{"formula": "elementary step Ti(HBr)NBr* → TiNBr* + HBr* on TiN(100) with mixed N/Ti termination", "xc": "rev-vdW-DF2", "remark": "freeing the products takes more than this barrier; a reactant or product has no intact minimum", "TS Ti···Br distance (bond cleavage) [Å]": 3.42, "imaginary frequency of the transition state (magnitude, rigid slab) [1/cm]": 24, "q_Bader(ads) at the TS [e]": -0.53, "E_ZPE(TS) − E_ZPE(IS) [eV]": 0.02}